First-principles data

| Formula | Symmetry | Theory | Result |
|---|---|---|---|
| HgMnTc₂O₈ | P3̄m1 | r2SCAN+U+rVV10 | me* (∥ ab) 3.6 m0; me* along c 14 m0 |
| layered perovskite RbLaTa₂O₇ | - | r²SCAN | me* (∥ ab) 0.38 m0 |
| CsThSe₂F | P2₁/m | r2SCAN+rVV10 | electron effective mass along the b axis 0.61 m0; me* along c 1.1 m0 |
| BaTm₂NiO₅ | Immm | r2SCAN+U | me* along c 0.56 m0; electron mass parallel to the a-axis 0.76 m0; electron effective mass along the b axis 1.0 m0 |
| K₃SiTe₃ | C2/m | r2SCAN+rVV10 | electron effective mass at 7° from the c axis 0.44 m0; electron effective mass along the b axis 0.76 m0; effective mass of electrons at an angle of 7° to the normal of the (100) plane 0.82 m0 |
| Sr6Nb2O11 | P1 | r²SCAN | electron effective mass along a direction 6° from [11̄1̄] 1.7 m0; electron effective mass along a direction 19° from [110] 2.0 m0; electron effective mass me* (22° off the b-axis) 2.6 m0 |
| ZnSbF5 | Cc | r²SCAN | electron effective mass along the b axis 0.54 m0; effective mass of electrons at an angle of 12° to the normal of the (100) plane 0.95 m0; electron effective mass at 12° from the c axis 1.4 m0 |
| C₁₆H₂₈N₂O₁₀PtS₄ | P1̄ | r2SCAN+rVV10 | me* at 9° from a 0.70 m0; conduction-band effective mass 19° off the ac-plane normal 2.4 m0 |
| Sb2XeF12 | P21 | r2SCAN+rVV10 | effective mass of electrons at an angle of 4° to the normal of the (100) plane 3.7 m0; electron effective mass along the b axis 7.0 m0; electron effective mass at 4° from the c axis 9.6 m0 |
| C₁₆H₁₀BrNO₂ | P1̄ | r2SCAN+rVV10 | electron effective mass me* (2° off the b-axis) 2.0 m0; me* at 13° from a 33 m0 |
| GaGeV₈S₁₆ | P4̄m2 | r²SCAN | me* (∥ ab) 3.0 m0; me* along c 28 m0 |
| K₂Mg₂Si₂O₇ | P3̄1m | r²SCAN | me* (∥ ab) 0.42 m0; me* along c 0.44 m0 |